Computed values

Within GGA-PBEsol, Mg3Zn4Se7 in R3 is found to have a m<sub>h</sub>* (harmonic average over directions) of 0.329 m_e, an arithmetic mean of the Voigt and Reuss shear moduli of 21.19 GPa, a polycrystalline Young's modulus (Hill) of 56.52 GPa, an elastic constant C<sub>11</sub> of 90.32 GPa and an elastic constant C<sub>12</sub> of 42.34 GPa. Al<sub>8</sub>P<sub>7</sub>As in R3m, no. 160 was studied in GGA-PBEsol, where its m<sub>h</sub>* (harmonic average over directions) equals 0.408 m_e, its arithmetic mean of the Voigt and Reuss shear moduli equals 44.88 GPa, its polycrystalline Young's modulus (Hill) equals 114.5 GPa, its elastic constant C<sub>11</sub> equals 153.6 GPa and its elastic constant C<sub>12</sub> equals 55.39 GPa. Within HSE, Zn<sub>2</sub>Ba<sub>3</sub>O<sub>5</sub> in Immm, no. 71 (remark: doubtful) is found to have a m<sub>h</sub>* (harmonic average over directions) of 1.732 m_e. Within r²SCAN, Ga<sub>4</sub>ZnAs<sub>4</sub>S in R3m, no. 160 is found to have a m<sub>h</sub>* (harmonic average over directions) of 0.164 m_e.